Calculations on Ga4Pd8Ca [I4/mmm] with r²SCAN yield an atomic volume of 16 Å³ per atom.
With r²SCAN, we obtain for Mo4NbHf [Cmmm] a K0 of 216 GPa.
Calculations on Zn4Au2Pd3 [C2/m] with r²SCAN yield a dNN(Pd–Zn) of 2.57 Å, a nearest-neighbour spacing d(Zn–Zn) of 2.57 Å and a dNN(Au–Zn) of 2.67 Å.
Calculations on GaCd2CuSe4 [I-42m] with r2SCAN+rVV10 yield an EFG tensor eigenvalue Vzz for Cu of 2.22 ×10²¹ V/m², a quadrupole asymmetry parameter for copper of 0.00, a magnitude of e²qQ/h at the Cu site of 11.8 MHz, a highest-frequency Cu NQR line of 5.91 MHz, an EFG tensor eigenvalue Vzz for Cd of -3.65 ×10²¹ V/m² and a quadrupole asymmetry parameter for cadmium of 0.00.
Calculations on CoCu2F6 [Cc] with r2SCAN+U yield an electron DOS mass mde of 5.4 m_e, an effective density of states at the conduction band edge at 300 K of 3.1e+20 cm⁻³, an energy of the next same-spin conduction band above the lowest conduction band of 0.08 eV, a hole DOS mass mdh of 26 m_e, an effective density of states at the valence band edge at 300 K of 3.3e+21 cm⁻³ and an energy offset ΔE to the next same-spin valence band of 0.05 eV.
With HSE, we obtain for K5BaH7 [Cmcm] a calculated bandgap of 3.9 eV.
Calculations on 6H-perovskite Ru2LuBa3O9 with r²SCAN yield an average partial charge on barium by Bader partitioning of 1.61 e, an average partial charge on lutetium by Bader partitioning of 2.17 e, an average partial charge on ruthenium by Bader partitioning of 1.93 e and an average partial charge on oxygen by Bader partitioning of -1.21 e.
With r2SCAN+U+rVV10, we obtain for VOCl [Pmmn] a ⟨μ_spin(V)⟩ including induced moments of 2 μ_B.
With r²SCAN, we obtain for NiCoSb4 [P2/m] (remark: metallic, and in good metals electrons carry most of the heat) a K/G of 1.96, a compressional wave velocity of 4.59 km/s, a transverse elastic wave velocity vt of 2.53 km/s, a mean acoustic wave velocity of 2.82 km/s, a TD of 306 K and a minimum lattice contribution to the thermal conductivity of 0.71 W/mK.
Calculations on BaMgSn6 [P4/mmm] with r²SCAN yield an unscreened Drude plasma energy of 5.32 eV, a lowest principal unscreened plasma frequency of 1.78 eV, a lowest plasmon energy of 11.91 eV, a plasmonic quality factor −ε1/ε2 at 633 nm of 0.16, a solar absorptance αs (opaque) of 35 % and a visible light transmission (VLT) through a 10 nm film of 21 %.
With r2SCAN+U, we obtain for Pu2LuO4 [Fd-3m] an Im ε_inter at ħω = 0.5 eV of 0.80, an Im ε_inter at ħω = 0.75 eV of 2.4, an Im ε_inter at ħω = 1 eV of 6.0, an Im ε_inter at ħω = 1.25 eV of 5.8, an Im ε_inter at ħω = 1.5 eV of 4.4 and an Im ε_inter at ħω = 2 eV of 3.3.
With r²SCAN, we obtain for Ir2NiCr [Pmmm] a spontaneous magnetization of 0.20 T and a spin polarisation at the Fermi level of -22 %.
Calculations on Tl2AgIn3F12 [R-3m] with r²SCAN yield an effective mass of electrons of 1.80 m_e.
With r²SCAN, we obtain for Cu4Ni2Y3 [C2/m] a real relative permittivity (n² − k²) at 633 nm of -5.2 and an ε″(633 nm) of 17.
Calculations on C7H3NO6U [P21/c] with r2SCAN+rVV10 yield a calculated lowest direct bandgap of 2.65 eV and a calculated electronic band gap Eg with SOC included of 2.36 eV.
With r²SCAN, we obtain for Al5Pt2Mg [Immm] an average partial charge on magnesium by Bader partitioning of 1.60 e, an average partial charge on platinum by Bader partitioning of -4.30 e and an average partial charge on aluminum by Bader partitioning of 1.40 e.